First-principles data

harmonic transition-state theory on r2SCAN+rVV10//rev-vdW-DF2 gives the reaction CH2CH* → CH2* + CH* on Rh(211) (remark: the same calculation in rev-vdW-DF2 missed its lab check on barriers; the slab's lower magnetic state isn't used) a log10(k_f/s⁻¹) at 200 °C of 2.8, a log10(k_f/s⁻¹) at 300 °C of 4.5, a log10(k_f/s⁻¹) at 400 °C of 5.7 and a log10 of the reverse rate constant in s⁻¹ at 300 °C, per site at unit coverages of 0.3. harmonic transition-state theory on optB88-vdW//rev-vdW-DF2 gives BF_ads → B_ads + F_ads on the (110) surface of molybdenum (remark: the same calculation in rev-vdW-DF2 missed its lab check on barriers) a log10(k_f/s⁻¹) at 200 °C of -2.6, a log10(k_f/s⁻¹) at 300 °C of 0.0, a log10(k_f/s⁻¹) at 400 °C of 1.9 and a log10 of the reverse rate constant in s⁻¹ at 300 °C, per site at unit coverages of 3.4. harmonic transition-state theory on RPBE//rev-vdW-DF2 gives the CH3OH* + F* → CH3O* + HF* step on the (110) surface of W (remark: a lower minimum lies just before the saddle) a log10 of the forward rate constant in site⁻¹ s⁻¹ at 200 °C and unit coverages of 8.1, a log10 of the forward rate constant in site⁻¹ s⁻¹ at 300 °C and unit coverages of 9.0 and a log10 of the forward rate constant in site⁻¹ s⁻¹ at 400 °C and unit coverages of 9.6. harmonic transition-state theory on optB88-vdW//rev-vdW-DF2 gives Ta(NH)F5(ads) → TaF5(ads) + NH(ads) on ε-TaN(10-11) (N termination) (remark: the same calculation in rev-vdW-DF2 missed its lab check on barriers; the barrier may be far too high, as the path may not begin at the reactant's lowest pose) a log10(k_f/s⁻¹) at 200 °C of 6.2, a log10(k_f/s⁻¹) at 300 °C of 7.4, a log10(k_f/s⁻¹) at 400 °C of 8.3 and a log10 of the reverse rate constant in s⁻¹ at 300 °C, per site at unit coverages of 1.2. harmonic transition-state theory on RPBE//rev-vdW-DF2 gives the reaction Ru(acac)* + H* → Ru* + Hacac* on Ru(0001) (Hacac: acetylacetone (enol), acac: acetylacetonate) a log10 of the forward rate constant in site⁻¹ s⁻¹ at 200 °C and unit coverages of -11.5, a log10 of the forward rate constant in site⁻¹ s⁻¹ at 300 °C and unit coverages of -7.1, a log10 of the forward rate constant in site⁻¹ s⁻¹ at 400 °C and unit coverages of -4.1 and a log10 of the reverse rate constant in s⁻¹ at 300 °C, per site at unit coverages of 5.7. harmonic transition-state theory on rev-vdW-DF2 gives scission of surface-bound CCC into surface-bound C2 and a carbon adatom on the Al termination of RuAl(100) (remark: this method missed its lab check on barriers) a log10(k_f/s⁻¹) at 200 °C of -0.7, a log10(k_f/s⁻¹) at 300 °C of 1.7, a log10(k_f/s⁻¹) at 400 °C of 3.4 and a log10 of the reverse rate constant in s⁻¹ at 300 °C, per site at unit coverages of 1.9. harmonic transition-state theory on RPBE//rev-vdW-DF2 gives the reaction Al(N(CH3)2)(Me-amd)* → Al(N(CH3)2)* + Me-amd* on Al/Co-terminated CoAl(110) (Me-amd: N,N'-dimethylacetamidinate) a log10(k_f/s⁻¹) at 200 °C of 2.7, a log10(k_f/s⁻¹) at 300 °C of 4.3, a log10(k_f/s⁻¹) at 400 °C of 5.4 and a log10 of the reverse rate constant in s⁻¹ at 300 °C, per site at unit coverages of 6.8. harmonic transition-state theory on optB88-vdW//rev-vdW-DF2 predicts that the reaction Si3H8* → SiH3SiHSiH3* + H* on Si-terminated Mo3Si(110) (remark: the same calculation in rev-vdW-DF2 missed its lab check on barriers; it probably has a faster way to split) has a log10(k_f/s⁻¹) at 200 °C of 8.4, a log10(k_f/s⁻¹) at 300 °C of 9.2, a log10(k_f/s⁻¹) at 400 °C of 9.9 and a log10 of the fraction of gas-phase collisions with the surface that lead to reaction at 300 °C of 0.0.